DFT results

Q³ α-cristobalite SiO<sub>2</sub>(101) surface (4.9 SiOH nm⁻²), band of the Si-O stretch of OH bonded to Ru and Si (mixed with the bend of CH bonded to two C and Ru; one mode per cell) at the reacting site after the step O-H* + RuCp2 → O-Ru(C5H5)* + CpH, computational cell 1.6 nm² in area; DFT (PBEsol) (remark: such values missed their lab check in r2SCAN+rVV10; the product may have lower forms); vibrational frequency in the harmonic approximation: 838 cm⁻¹